First-principles data

[PW91] TiSi, (100) film, about 10 Å thick, with C for the outermost Si: density of states within about 0.2 eV of the Fermi level = 0.521 states/eV per atom
[DFT-LDA] 1T-Te₂V, freestanding sheet, 1L: density of states within about 0.2 eV of the Fermi level = 0.693 states/eV per atom, spin polarisation near the Fermi level = -20.99 %, largest spin moment on one atom = 0.728 μB